Calculated properties

According to DFT-r2SCAN, PdRh2Y4 (I-42d) has a calculated band gap of 0.00 eV.